cubic Ce4 Rh12 Si1 [Im-3m, cubic], neutral Rh_{Ce} defect, 34-atom cell, from the pure elements by HSE06 (remark: doubtful: it includes the strain energy of another functional's geometry) => formation energy E_f 5.03 eV
monoclinic Al6 Ga2 N5 P3 [Cm, monoclinic] by r²SCAN => density of states N(E) averaged over approximately EF ± 0.4 eV 0.062 states/eV per atom
orthorhombic Al1 Ge4 La2 Zn3 [C222, orthorhombic] by SOGGA => density of states N(E) averaged over approximately EF ± 0.4 eV 0.415 states/eV per atom
hexagonal Cs1 I3 Mg1 (10-10) [P63/mmc, hexagonal], 7.0 Å film by sX-LDA => electron affinity (EA) 1.92 eV